DFT-r2SCAN predicts that YSc2Cu4Ge4 (Immm) has a ρλ along the worst axis of 46.2 ×10⁻¹⁶ Ω m². DFT-r2SCAN gives Cu3Ni4Fe (I4/mmm) a ρλ along the worst axis of 9.89 ×10⁻¹⁶ Ω m² and a current spin polarization of 61 %. DFT-r2SCAN gives Fe11MoY (Imm2) a ρλ along the worst axis of 23.0 ×10⁻¹⁶ Ω m² and a current spin polarization of 21 %. DFT-r2SCAN gives Ta3Pt4 (I4/mmm) a ρλ along the worst axis of 30.5 ×10⁻¹⁶ Ω m². DFT-r2SCAN gives AuPt9Zr2 (P4/mmm) a ρλ along the worst axis of 18.4 ×10⁻¹⁶ Ω m². DFT-r2SCAN predicts that Al3Rh2NiZrHf2 (Amm2) has a ρλ along the worst axis of 47.2 ×10⁻¹⁶ Ω m². DFT-r2SCAN predicts that Ta3SnB2 (P63/mmc) has a ρλ along the worst axis of 30.0 ×10⁻¹⁶ Ω m². r2SCAN+rVV10 gives Ag5GeTe6 (C2/m) a ρλ along the worst axis of 18.4 ×10⁻¹⁶ Ω m². DFT-r2SCAN gives Ca2CePaP4 (P2/m) a ρλ along the worst axis of 176 ×10⁻¹⁶ Ω m² and a current spin polarization of 9 %. DFT-r2SCAN predicts that In11Ni6Pr5 (Cmmm) has a ρλ along the worst axis of 80.3 ×10⁻¹⁶ Ω m². DFT-r2SCAN gives Nb3PN (Cmcm) a ρλ along the worst axis of 33.8 ×10⁻¹⁶ Ω m². DFT-r2SCAN gives La3CS2 (C2/c) a ρλ along the worst axis of 33.3 ×10⁻¹⁶ Ω m². DFT-r2SCAN predicts that Zn5Au5Ba2 (Amm2) has a ρλ along the worst axis of 27.5 ×10⁻¹⁶ Ω m². DFT-r2SCAN predicts that PdRh8Y3 (R3m) has a ρλ along the worst axis of 14.0 ×10⁻¹⁶ Ω m² and a current spin polarization of 15 %. DFT-r2SCAN predicts that Al6GaCu (P4/mmm) has a ρλ along the worst axis of 6.92 ×10⁻¹⁶ Ω m². DFT-r2SCAN predicts that RhAlPtO6 (P-31c) has a ρλ along the worst axis of 44.6 ×10⁻¹⁶ Ω m² and a current spin polarization of -100 %.